Computed values

| Crystal | Symmetry | Case | Functional | Remark | Surface energy σ [J/m²] |
|---|---|---|---|---|---|
| C11b niobium disilicide(102) slab | - | - | r2SCAN | - | 1.94 |
| Sr6Sn2NH(111) slab | Fm-3m | - | r2SCAN | may be polar | 0.70 |
| tungsten(VI) oxide(021) slab | Cc | - | r2SCAN | - | 0.69 |
| Pt5SbSe3 | Pc | (102) surface | r2SCAN | - | 0.92 |